compound	case	method	remark	O-Zr bond length (min) [angstrom]	maximum bond distance r_max(O–Zr) [angstrom]	surface–adsorbate O–Zr bond length [angstrom]
hydroxylated (-111) face of monoclinic-phase ZrO2 bearing 4.5 bridging OH groups per square nanometer	surface O atom (bonded to 2 Zr, and to Zr of the adsorbate; 0.3 Å below the adsorbate-free surface's top heavy atom) beside the adsorbed product of the step O-H* + (O)2Zr(NMe2)2* → (O)3Zr(NMe2)* + HNMe2 (earlier: Zr(NMe2)4 binds at O-H and loses NMe2 as HNMe2, then the grafted group loses NMe2 as HNMe2 to another O-H), θ = 0.75 nm⁻²	r2SCAN+rVV10	the product may have lower forms	2.15	2.17	2.09